crystal; system; theory; remark; height of P above the clean surface's top atoms [Å]; distance from P to the nearest Si [Å]; distance from P to the nearest Ti [Å]; Bader charge of P [e]
transition state for diffusion of P into the Si/Ti-terminated C54-TiSi2(131) surface; axes a < b < c, 1.4 P atoms/nm², between its most stable site on the surface and that up to 2.15 Å deep; rev-vdW-DF2; the saddle leads to a state with a displaced host atom; -1.05; 2.28; 2.28; -1.41